{"compound": "hexagonal boron nitride", "system": "complex of the H interstitial and C substituting for N", "method": "r2SCAN", "E_bind (energy cost of separating the pair) for C_N′ + H_i• -> (C_N-H_i)× [eV]": 2.97}
{"compound": "polar orthorhombic hafnium oxide", "space_group": "Pca21, #29", "system": "complex of Ti substituting for Hf and Sc substituting for Hf", "method": "HSE06", "remark": "some electrons of Sc_Hf–Ti_Hf(-6) may be the host's own; Sc_Hf–Ti_Hf(-6) may not be converged", "E_bind (energy cost of separating the pair) for Sc_Hf′ + Ti_Hf′′ + 3 e⁻ -> (Sc_Hf-Ti_Hf)′′′′′′ [eV]": -0.15}
{"compound": "cubic Y2O3", "space_group": "Ia-3", "system": "interstitial O next to interstitial O", "method": "PBE0", "remark": "O_i–O_i(-4) is lower with its parts further apart", "E_bind (energy cost of separating the pair) for O_i′′ + O_i′′ -> (O_i-O_i)′′′′ [eV]": -1.29}
{"compound": "alpha-quartz silica", "system": "complex of the Cu interstitial and S substituting for O", "method": "HSE06", "remark": "the host may rearrange around S_O–Cu_i(-1); the host may rearrange around Cu_i(-1)", "E_bind (energy cost of separating the pair) for S_O× + Cu_i′ -> (S_O-Cu_i)′ [eV]": 0.62}
{"compound": "beta-silicon nitride", "system": "complex of a Si-on-N antisite and O substituting for N", "method": "PBE0", "E_bind (energy cost of separating the pair) for O_N• + Si_N• -> (O_N-Si_N)•• [eV]": -0.68, "E_bind (energy cost of separating the pair) for O_N• + Si_N′ -> (O_N-Si_N)× [eV]": 0.73}
{"compound": "zinc oxide (ZnO)", "system": "complex of Na substituting for Zn and Mg substituting for Zn", "method": "HSE06", "remark": "a level of Na_Zn may be missing", "E_bind (energy cost of separating the pair) for Mg_Zn× + Na_Zn′ -> (Mg_Zn-Na_Zn)′ [eV]": -0.01}
{"compound": "alpha-Al2O3", "space_group": "R-3c", "system": "C on Al's site next to Zr on Al's site", "method": "r2SCAN", "E_bind (energy cost of separating the pair) for C_Al• + Zr_Al• -> (C_Al-Zr_Al)•• [eV]": 0.64}
{"compound": "monoclinic zirconia", "space_group": "P21/c, #14", "system": "complex of the F interstitial and Ge substituting for Zr", "method": "HSE06", "remark": "Ge_Zr–F_i can rearrange into a lower defect; F_i can rearrange into a lower defect", "E_bind (energy cost of separating the pair) for Ge_Zr× + F_i′ -> (Ge_Zr-F_i)′ [eV]": 0.26, "E_bind (energy cost of separating the pair) for Ge_Zr′′ + F_i′ -> (Ge_Zr-F_i)′′′ [eV]": -0.02}